Calculated properties

Cd₂OTe (space group I4̄2d), -1.5% biaxial strain in the (001) plane by PET-OMat-S (machine-learned potential) → minimum optical phonon frequency ω_min at the Γ point (imaginary modes negative) 39.87 1/cm